Simulation summary

| Crystal | Symmetry | System | Method | Computed bandgap energy [eV] |
|---|---|---|---|---|
| orthorhombic Pd(IO3)2 (palladium iodate) | Pbca | structure relaxed with r2SCAN+rVV10 | HISS | 3.90 |